Calculated properties

Crystal & Space group & Case & Theory & Result \\
\hline
In2GaAlO6 & P-6m2 & - & GGA-PBE & lattice constant a 3.327 Å; lattice constant c 12.11 Å \\
tetragonal Rb₂Hf₂O₅ & P4/mmm & substitutional Na impurity at the Rb site (Na_{Rb}) (20-fold site), 1 in every 8 substituted & GGA-PBE & lattice constant a 4.039 Å; lattice constant c 9.169 Å; mean distance from the doped site to its 20 nearest neighbours 3.192 Å; change in volume per atom -0.912 % \\
monoclinic ordered Ge₀.₃Si₀.₇ & Cm & substitutional Sb impurity at the Ge site (Sb_{Ge}) (site 2 of 2), 1 in every 9 substituted & GGA-PBE & lattice constant a 6.845 Å; lattice constant b 19.61 Å; lattice constant c 3.939 Å; mean distance from the doped site to its 4 nearest neighbours 2.606 Å; change in volume per atom 1.256 % \\
face-centered cubic silver & - & substitutional Zn (Zn_{Ag}), 1 in every 27 substituted & GGA-PBE & lattice constant a 4.140 Å; mean distance from the doped site to its 12 nearest neighbours 2.907 Å; change in volume per atom -0.477 % \\